Computed values

DD-r2SCANH with spin-orbit coupling run on La4O4Se3 [Amm2] finished: offset of the lowest direct gap above the band gap computed with DD-r²SCANH = 0.02 eV
DD-r2SCANH with spin-orbit coupling run on HfSeS [P21/m] finished: offset of the lowest direct gap above the band gap computed with DD-r²SCANH = 0.19 eV
DD-r2SCANH run on BC2N [Pm] finished: offset of the lowest direct gap above the band gap computed with DD-r²SCANH = 0.55 eV
DD-r2SCANH with spin-orbit coupling run on Fr2NaSbCl6 [No. 225] finished: offset of the lowest direct gap above the band gap computed with DD-r²SCANH = 0.20 eV